1. O6 Pu1 Ru1 Sr2 (space group P2_1/c, No. 14): r2SCAN+U mean Bader basin volume (Sr) 16.4 Å³, mean Bader basin volume (Pu) 15.5 Å³, mean Bader basin volume (Ru) 10.7 Å³, mean Bader basin volume (O) 13.3 Å³
2. Cs1 Sn1 (space group I4_1/acd, No. 142): DFT-HSE06 theoretical least direct gap 1.14 eV, theoretical band gap with spin-orbit coupling 1.13 eV, theoretical least direct gap with spin-orbit coupling 1.13 eV